Calculated properties

| Compound | Space group | Case | Method | Remark | Result |
|---|---|---|---|---|---|
| CsAlTe2(001) surface | C2/c, No. 15 | 11.9-Å-thick slab | DFT-r2SCAN | - | ionization potential (IP) 5.11 eV |
| CoCu | R3m | Ni substituting for Co (site 1 of 4), 6.25% Ni | DFT-r2SCAN | - | unit cell dimension a 2.480 Å; c-axis lattice parameter 50.25 Å; average distance from the impurity site to the 12 nearest atoms 2.484 Å; relative change in mean atomic volume -0.086 % |
| Zr3PtNi2Zn3 | P31m, No. 157 | V_{Ni}^× defect, 27-atom supercell, referenced to the pure elements | r²SCAN+rVV10 | - | defect formation energy 1.91 eV |
| Mg3InAlO6 | R3m | neutral Mg vacancy (site 3 of 3), 33-atom cell | rev-vdW-DF2+SOC | - | total spin moment ms of the cell 1.996 μ_B; largest atomic spin magnetic moment 0.385 μ_B; maximum on-site orbital magnetic moment (absolute value) 0.004 μ_B |
| Cs2CuMnCl6(100) surface | I4/mmm, No. 139 | 3.6-Å-thick slab | PBEsol+SOC | - | total magnetic moment per atom 0.40 μB per atom |
| MnCo2Al3 | P4/mmm, No. 123 | - | DFT-PBEsol | - | wavenumber of the lowest-lying optical phonon at the Brillouin zone centre (negative if imaginary) 168.7 cm⁻¹ |
| TiCrC | P-62m, No. 189 | Ge_{C} defect (9-fold site), 1 in every 9 substituted | DFT-PBEsol | - | near-Fermi-level density of states (DOS, window half-width ≈ 0.4 eV) 0.777 states/eV per atom; spin polarisation of the electronic states near the Fermi level -9.90 %; total spin moment ms of the cell 5.43 μ_B; largest atomic spin magnetic moment 0.670 μ_B |
| Nb12Al5SiC6 | P-62m, No. 189 | - | MS0 | - | volume per atom 14.3 Å^3/atom |
| Sc5Pd4Al | P4/mmm, No. 123 | - | DFT-r2SCAN | - | volume per atom 18.2 Å^3/atom |
| NbRhCuIn | F-43m | (110) surface, 8.9 Å film | BLYP | doubtful: it includes the strain energy of another functional's geometry | surface energy σ 1.14 J/m² |
| Ba2VN3 | Cmcm | S substituting for N (6-fold site), 1 in 18 | DFT-PBEsol | doubtful: the moment doesn't fit the electron count, so bands are partly filled on this k-mesh | calculated width of the largest electronic gap close to EF 0.606 eV; calculated HOMO-LUMO gap 0.000 eV |
| La2PdAs(001) surface | Cmcm, No. 63 | 8.7-Å-thick slab | DFT-r2SCAN | - | workfunction 2.89 eV |
| NbVMo6 | P4/mmm, No. 123 | - | DFT-r2SCAN | - | unit cell dimension a 4.450 Å; c-axis lattice parameter 6.296 Å |
| SnTe2(0001) surface | P-3m1, No. 164 | 5.7-Å-thick slab | DFT-PBEsol | - | workfunction 5.52 eV |
| Co5Pd2Ni | R3m | Cu substituting for Co (site 4 of 5), 20% Cu | DFT (LDA) | - | near-Fermi-level density of states (DOS, window half-width ≈ 0.4 eV) 1.186 states/eV per atom; spin polarisation of the electronic states near the Fermi level -60.68 %; total spin moment ms of the cell 7.775 μ_B; largest atomic spin magnetic moment 1.673 μ_B |
| KAg3Te2 | C2/m | (110) surface, 13.0 Å film | DFT-HSE06 | - | calculated lowest direct bandgap 1.517 eV |
| NbIrIn(10-10) surface | P-62m, No. 189 | 20.0-Å-thick slab | MS1 | - | near-Fermi-level density of states (DOS, window half-width ≈ 0.2 eV) 0.523 states/eV per atom |
| ZrTi2C3 | I4/mmm, No. 139 | B_{C} defect (next to 2 Ti and 4 Zr), 1 in every 15 substituted | BEEF-vdW | doubtful: it includes the strain energy of another functional's geometry | substitution energy 1.25 eV |
| WSiGe | Amm2 | - | DFT-PBEsol | - | formation energy per atom 0.03 eV atom⁻¹ |
| CaCuSn | P4/nmm, No. 129 | Ni_{Cu} defect, 1 in every 8 substituted | DFT-PBEsol | - | near-Fermi-level density of states (DOS, window half-width ≈ 0.4 eV) 0.517 states/eV per atom |
| RuNi5 | Pmmn | - | DFT-r2SCAN | - | unit cell dimension a 3.564 Å; b-axis lattice constant 7.529 Å; c-axis lattice parameter 5.027 Å; mass per unit volume 9.713 g/cm^3; average nearest-neighbor distance ⟨dNN⟩ 2.477 Å; minimum interatomic distance 2.464 Å |
| orthorhombic ErMnO3 | - | - | DFT-PBEsol | - | largest atomic spin magnetic moment 2.816 μ_B |
| ordered Ga0.8Al0.2Sb | F222, No. 22 | Se_{Sb} defect (site 3 of 3), 1 in every 15 substituted | DFT-r2SCAN | doubtful | substitution energy -0.67 eV |
| Y4CBiSb | Cmcm, No. 63 | - | MACE-MPA-0 (machine-learned potential) | - | volume per atom 26.2 Å^3/atom |
| HfPt5Al | P4/mmm, No. 123 | Pd_{Pt} defect (11-fold site), 1 in every 20 substituted | HISS | - | near-Fermi-level density of states (DOS, window half-width ≈ 0.4 eV) 0.220 states/eV per atom |
| Pb4SSeTe2 | P2/m, No. 10 | Se_{S}^× defect, 32-atom supercell, referenced to the pure elements | PET-OMat-S (machine-learned potential) | - | defect formation energy -0.10 eV |
| Zn15In | P-6m2, No. 187 | Au_{Zn} defect (site 3 of 5), 1 in every 45 substituted | DFT-PBEsol | - | substitution energy -0.68 eV |
| VMo2 | Cmcm, No. 63 | - | PET-MAD-S 1.6 (machine-learned potential) | - | formation energy per atom -0.13 eV atom⁻¹ |
| Sr2UCu2S5(010) surface | C2/m, No. 12 | 3.9-Å-thick slab | DFT-PBEsol | - | surface energy σ 0.71 J/m² |
| Ta3GeN | Cmcm, No. 63 | - | DFT-HSE06 | - | near-Fermi-level density of states (DOS, window half-width ≈ 0.4 eV) 0.329 states/eV per atom |
| Cr3Rh4 | I4/mmm, No. 139 | - | DFT-PBEsol | - | near-Fermi-level density of states (DOS, window half-width ≈ 0.2 eV) 0.972 states/eV per atom |
| Ti2AlO5(001) surface | Cmcm, No. 63 | 4.8-Å-thick slab | DFT-HSE06 | doubtful: it includes the strain energy of another functional's geometry | surface energy σ 1.50 J/m² |